Calculated properties

Calculations on a free-standing 2D crystal of 3R-tungsten disulphide (1 layer) with PBE+D3(BJ) yield an electron affinity of 3.73 eV.
Calculations on a (11-20)-oriented rhombohedral ordered Na0.5K0.5Cl surface in R-3m (4.3 Å film) with PBE yield an electron affinity of 1.67 eV.